Simulation summary

SevenNet-l3i5 (machine-learned potential) run on triclinic MgZnSi2P3N [P1, no. 1] finished: formation energy referenced to the P21 phases of MgZnSi2N4 and MgZnSi2P4 = 105.7 meV per atom
SevenNet-l3i5 (machine-learned potential) run on triclinic Mg2Zn2Si4P3N5 [P1, no. 1] finished: formation energy referenced to the P21 phases of MgZnSi2N4 and MgZnSi2P4 = 115.6 meV per atom